Ca2Rh3Al (R-3m, No. 166) by HSE06 → density of states within about 0.4 eV of the Fermi energy 0.381 states/eV per atom
AuAgIn (P3m1, No. 156) by r²SCAN+SOC (remark: doubtful) → density of states within about 0.4 eV of the Fermi energy 0.280 states/eV per atom